wurtzite AlN (P63mc), Sc on Al's site next to a vacancy of N, charge +2, spin 1/2, about Cs symmetry, nucleus: N with 4 Al at 1.82 to 1.91 Å, 4.71 Å from the atom with the most spin, mean of 2 alike
functional: HSE06
principal ¹⁴N hyperfine value (smallest in size): 2.57 MHz
principal ¹⁴N hyperfine value (middle in size): 2.60 MHz
principal ¹⁴N hyperfine value (largest in size): 6.49 MHz
core-polarization part of the isotropic ¹⁴N hyperfine coupling: -1.14 MHz

hexagonal boron nitride, magnesium–hydrogen defect pair (Mg_B–H_i), at the measured lattice, charge -1, spin 1/2, about Cs symmetry, nucleus: N with 2 B at 1.39 to 1.40 Å and 1 Mg at 1.95 Å, 3.97 Å from the atom with the most spin, mean of 2 alike
functional: HSE06
remark: this charge is never the stable one
principal ¹⁴N hyperfine value (smallest in size): 0.67 MHz
principal ¹⁴N hyperfine value (middle in size): 0.69 MHz
principal ¹⁴N hyperfine value (largest in size): 1.23 MHz
core-polarization part of the isotropic ¹⁴N hyperfine coupling: -0.05 MHz

alpha-gallium nitride, lithium–lithium defect pair (Li_Ga–Li_i), charge 0, spin 1/2, about Cs symmetry, nucleus: N with 3 Ga at 1.94 to 1.97 Å and 1 Li at 1.96 Å, with the most spin
functional: HSE06
principal ¹⁴N hyperfine value (smallest in size): -9.16 MHz
principal ¹⁴N hyperfine value (middle in size): -9.31 MHz
principal ¹⁴N hyperfine value (largest in size): 96.9 MHz
core-polarization part of the isotropic ¹⁴N hyperfine coupling: -35.8 MHz